Computed values

Crystal, Symmetry, Theory, DOS near EF (about ±0.2 eV) [states/eV per atom]
In₂GeSTe₂, #156, optPBE-vdW, 0.438